Compound & Space group & Case & Method & Remark & Result \\
\hline
hexagonal Sc3As2Bi & #194 & lattice fixed to that of Sc3P2Bi & DFT (r2SCAN) & - & average nearest-neighbor distance ⟨dNN⟩ 2.717 Å; average distance from the As site to its 6 nearest neighbors 2.683 Å \\
Gd2Rh3Al & R-3m & at 7.5 GPa & PBEsol+U+SOC & - & net magnetic moment μ 2.36 μ_B/atom \\
monoclinic IrSbTe & #14 & - & vdW-DF2 & doubtful: it includes the strain energy of another functional's geometry & ΔHf -0.02 eV atom⁻¹ \\
orthorhombic rhodium gallium arsenide (Rh2GaAs) & #26 & - & DFT (PBEsol) & - & lowest optical-branch frequency at the BZ center (negative for an imaginary mode) 87.46 1/cm \\
In8N3As4Bi & P3m1 & - & OFR2 & doubtful: it includes the strain energy of another functional's geometry & ΔHf 0.03 eV atom⁻¹ \\
orthorhombic ruthenium palladium nickel silicide (RuPd4NiSi3) & #38 & - & MACE-MPA-0 (machine-learned potential) & - & K0 184 GPa \\
paramontroseite VO2 & #62 & - & SOGGA11 & - & density of states within about 0.4 eV of the Fermi energy 0.583 states/eV per atom; spin polarization near EF 79.01 %; maximum site-projected spin moment 0.982 μB \\
monoclinic francium copper silver phosphide (Fr3CuAg2P2) & #12 & - & DFT (PBEsol) & - & average volume per atom 30.6 Å3/atom \\
hexagonal OsO2F4 & #169 & +1.5% biaxial strain in (0001), no Poisson relaxation & r2SCAN+D3(BJ) & - & average nearest-neighbor distance ⟨dNN⟩ 1.793 Å; smallest first-neighbour distance of osmium 1.680 Å; distance from osmium to the furthest atom in its first coordination sphere 1.910 Å \\
rhombohedral Cd3BeS2Se2 & #160 & - & DFT (r2SCAN) & - & unit-cell edge length a 4.055 Å; unit cell dimension c 40.90 Å; theoretical density 4.860 g/cm3; average nearest-neighbor distance ⟨dNN⟩ 2.432 Å \\
monoclinic intermetallic Ta8Nb2Pd & #12 & - & DFT (r2SCAN) & - & average volume per atom 17.7 Å3/atom \\
Cd4HgSe2Te3 & R3m & at 1 GPa & hybrid DFT (HSE06) & - & computed band-gap energy 0.78 eV \\